{"formula": "Ti₂Hf₂Sr₄O₁₁", "sg": "Pm, #6", "xc": "SevenNet-0 (machine-learned potential)", "mixing enthalpy with respect to Pmm2 Sr₄Ti₄O₁₁ and Pmm2 Sr₄Hf₄O₁₁ [meV/atom]": 3.314}